Simulation summary

r²SCAN run on EuLi2GeS4 in I-42m, tetragonal finished: gap slope with pressure = -33.0 meV/GPa, calculated gap slope with log volume = 1.46 eV, calculated least direct gap slope with log volume = 1.44 eV, log moment slope with log volume = 0.02, hydrostatic bulk modulus = 44.1 GPa
r²SCAN run on AlCuNa2F7 in Imma, orthorhombic finished: formation energy = -3.0 eV per atom